First-principles data

Formula, Space group, Case, Theory, Remark, Result
baddeleyite-type hafnium oxide, -, "Ni incorporated on the Hf sublattice (Ni_Hf), charge -1, spin 1/2, about C1 symmetry, nucleus: O with 1 Ni at 1.86 Å and 2 Hf at 2.05 to 2.06 Å, 1.86 Å from the atom with the most spin", PBEsol on HSE06 geometries, the ground state is unsure, ¹⁷O A_iso -10.7 MHz; ¹⁷O axial hyperfine parameter b with A∥ = a + 2b -3.33 MHz; ¹⁷O quadrupole coupling constant -6.03 MHz; integrated spin magnetization in the atom's Voronoi volume 0.013 electrons
low quartz (silica), -, "As incorporated on the Si sublattice adjacent to a Si vacancy defect (As_Si–Vac_Si), charge 0, spin 1/2, about C1 symmetry, nucleus: O with 1 O at 1.33 Å, part of the defect and with the most spin", r2SCAN on HSE06 geometries, in a test radical the isotropic part was over 25% off the all-electron value, ¹⁷O A_iso -86.3 MHz; ¹⁷O axial hyperfine parameter b with A∥ = a + 2b -121 MHz
HfZrO4, Pc, "Fe on Hf's site, polar orthorhombic phase, Hf and Zr in alternate (001) planes, charge -1, spin 5/2, about C1 symmetry, nucleus: O with 1 Hf at 2.02 Å, 1 Fe at 2.07 Å and 1 Zr at 2.12 Å, 2.07 Å from the atom with the most spin", PBEsol on HSE06 geometries, -, ¹⁷O A_iso -10.7 MHz; ¹⁷O axial hyperfine parameter b with A∥ = a + 2b -2.62 MHz; ¹⁷O quadrupole coupling constant 1.67 MHz; integrated spin magnetization in the atom's Voronoi volume 0.123 electrons
m-zirconia, -, "As incorporated on the O sublattice (As_O), charge +2, spin 1/2, on the O site with 3 Zr at a mean 2.09 Å, about C1 symmetry, nucleus: O with 1 As at 1.90 Å and 3 Zr at 2.21 to 2.24 Å, 1.9 Å from the atom with the most spin", DD-PBE0 on HSE06 geometries, this charge is never the stable one, ¹⁷O A_iso -18.2 MHz; ¹⁷O axial hyperfine parameter b with A∥ = a + 2b -10.0 MHz; ¹⁷O quadrupole coupling constant -4.60 MHz; integrated spin magnetization in the atom's Voronoi volume 0.059 electrons
hexagonal lanthanum oxide, -, "interstitial H adjacent to an O interstitial (H_i–O_i), charge 0, spin 1/2, about Cs symmetry, nucleus: O with 4 La at 2.35 to 2.50 Å, 2.7 Å from the atom with the most spin", HSE06, this charge is never the stable one, ¹⁷O A_iso -2.41 MHz; ¹⁷O axial hyperfine parameter b with A∥ = a + 2b -2.86 MHz; ¹⁷O quadrupole coupling constant -1.00 MHz; EFG asymmetry (Vxx − Vyy)/Vzz 0.09; integrated spin magnetization in the atom's Voronoi volume 0.015 electrons; l = 1 component of the spin population in the atom's PAW sphere 0.013 electrons
β-Ga2O3, C2/m, "Mg on Ga's site next to interstitial H, charge +1, spin 1/2, on the Ga site with 6 O at a mean 2.00 Å, about C1 symmetry, nucleus: O with 2 Ga at 1.92 to 2.11 Å and 1 Mg at 2.13 Å, with the most spin", DD-PBE0 on HSE06 geometries, -, ¹⁷O A_iso -54.1 MHz; ¹⁷O axial hyperfine parameter b with A∥ = a + 2b -131 MHz; ¹⁷O quadrupole coupling constant -14.2 MHz; integrated spin magnetization in the atom's Voronoi volume 0.888 electrons
rutile titanium dioxide, P42/mnm, "Cu incorporated on the Ti sublattice (Cu_Ti), charge +2, spin 5/2, about C1 symmetry, nucleus: O with 1 Cu at 1.97 Å and 2 Ti at 2.13 to 2.16 Å, 1.97 Å from the atom with the most spin, mean of 3 alike", r2SCAN on HSE06 geometries, "a lower, rearranged state exists; in a test radical the isotropic part was over 25% off the all-electron value", ¹⁷O A_iso -29.2 MHz; ¹⁷O axial hyperfine parameter b with A∥ = a + 2b -21.6 MHz
alpha-alumina, -, "P incorporated on the Al sublattice (P_Al), charge -1, spin 1/2, about C3 symmetry, nucleus: O with 3 Al at 1.78 to 1.88 Å, 2.62 Å from the atom with the most spin, mean of 3 alike", PBEsol on HSE06 geometries, -, ¹⁷O A_iso -17.1 MHz; ¹⁷O axial hyperfine parameter b with A∥ = a + 2b -4.64 MHz; ¹⁷O quadrupole coupling constant 2.74 MHz; integrated spin magnetization in the atom's Voronoi volume 0.033 electrons
wurtzite ZnO, P63mc, "vacancy of Zn next to interstitial H, charge 0, spin 1/2, about C1 symmetry, nucleus: O with 3 Zn at 1.90 to 1.91 Å, 3.46 Å from the atom with the most spin, mean of 2 alike", PBEsol on HSE06 geometries, -, ¹⁷O A_iso -2.75 MHz; ¹⁷O axial hyperfine parameter b with A∥ = a + 2b -6.86 MHz; ¹⁷O quadrupole coupling constant 2.83 MHz; integrated spin magnetization in the atom's Voronoi volume 0.044 electrons
InGaZnO4, P2/m, "F on O's site next to Li on Zn's site, Ga and Zn ordered in rows, charge +2, spin 1, on the O site with 3 In and 1 Zn at a mean 2.12 Å, about C1 symmetry, nucleus: O with 1 Ga at 1.91 Å, 1 Li at 1.96 Å and 1 Zn at 2.03 Å, with the most spin, mean of 2 alike", HSE06, -, ¹⁷O A_iso -25.6 MHz; ¹⁷O axial hyperfine parameter b with A∥ = a + 2b -62.8 MHz; ¹⁷O quadrupole coupling constant -13.2 MHz; EFG asymmetry (Vxx − Vyy)/Vzz 0.37; integrated spin magnetization in the atom's Voronoi volume 0.828 electrons; integrated s spin density inside the atomic PAW sphere 0.012 electrons